Computed values

clean (100) surface of TiN, reaction Ru(C6H6)(chd) → Ru(chd)* + C6H6* (and then C6H6 leaves to the gas; Ru(C6H6)(chd) = (benzene)(1,3-cyclohexadiene)ruthenium), 1.16 nm² periodic slab model | r2SCAN+rVV10 | QTAIM charge of the reacting Ti atom at the transition state: 1.83 e | QTAIM charge of the reacting N atom at the transition state: -1.71 e | QTAIM charge of the reacting Ru atom at the transition state: 0.17 e